Calculated properties

Crystal & System & Functional & Remark & Result \\
\hline
a free-standing (101) film of 5 cation layers cut from polar orthorhombic (Pca21) HfO2 & polar axis c, bare & HSE06 on r2SCAN+rVV10 geometries & not checked against measurements; includes the effect of the field from its faces' net charge; it may have no barrier to the lower form; only metastable & excess energy per surface area (mean of both faces, relative to the crystal) 1.963 J/m²; energy relative to the bulk monoclinic (P21/c) phase 964.2 meV per cation \\
freestanding (110)-oriented ZrO$_{2}$ thin film 3 cation layers thick, cut from the ferroelectric orthorhombic Pca2_1 phase & polar axis c, bare & r2SCAN+rVV10 & not checked against measurements; the film left that phase as it relaxed, and what it became depends on the search & excess energy per surface area (mean of both faces, relative to the crystal) 1.785 J/m²; energy relative to the bulk monoclinic (P21/c) phase 1415.0 meV per cation; magnitude of the difference between its faces' vacuum levels 0.00 eV \\
a free-standing (011) film of 8 cation layers cut from polar orthorhombic (Pca21) Hf0.5Zr0.5O2 & polar axis c, Hf and Zr in alternate planes, 1×2 cell, with 3 × (F⁻ added on the positive face and O replaced by F on the negative face) per 75 Å² cell & LDA on r2SCAN+rVV10 geometries & not checked against measurements; includes the effect of the field from its faces' net charge & excess energy per surface area (mean of both faces, relative to the crystal and free HF and H2O at 0 K) 0.824 J/m²; energy relative to the bulk monoclinic (P21/c) phase and free HF and H2O at 0 K 284.4 meV per cation \\